Calculated properties

formula	system	theory	remark	net spin magnetic moment in charge state +2 [μB]	C–O bond length, the shortest bond of the C atom, in charge state +2 [Å]	intrinsic atomic orbital charge, C atom, q = +2 [e]
C on Si's site near the interface of nitrided SiO2 on the polar faces of 4H-SiC	0.9 Å into the amorphous SiO2 from interface 2, the C face, (000-1), of 4H-SiC against nitrided SiO2, at a site bonded to 1 C + 3 O	HSE06	one site in one model	0.00	1.274	0.80